DFT results

compound  symmetry  system  method  bulk modulus [GPa]
Al4Ga3LiCa2  P-4m2  constrained to the Ca2CuGa3Al4 lattice  PET-OMat-S (machine-learned potential)  58
ScTiSnN  P-3m1  -  PET-MAD-S 1.6 (machine-learned potential)  119
AlCu4Mg3  I4/mmm  -  SOGGA  89
Pt5Rh2Al7  Cmmm  -  PET-OMat-S (machine-learned potential)  187
Ge2H6O2S  Cmcm  -  rVV10  10
MoAs  Cmcm  constrained to the NbAs lattice  DFT (PBEsol)  134
SiGe  I-4  constrained to the SiSn lattice  PET-OMAD-S (machine-learned potential)  23
Ag4RhSc5  P4/mmm  -  PET-OMAD-S (machine-learned potential)  94
Co3NiPt2  C2/m  -  PET-OMat-S (machine-learned potential)  185
Al2MnV3C2  P3m1  -  PET-OMat-S (machine-learned potential)  158
Sn4ZnNi2  R-3m  -  PET-OMat-S (machine-learned potential)  75
Ta2LaGe2  I4/mmm  -  PET-OMAD-S (machine-learned potential)  112
CuAlSiTe4  I-4  -  DFT (PBEsol)  36
BiNiPt6  P4/mmm  -  PET-OMat-S (machine-learned potential)  184
Pt3Pd3Rh2  C222  -  PET-OMAD-S (machine-learned potential)  246
SnInLaCa  Amm2  -  hybrid DFT (HSE06)  47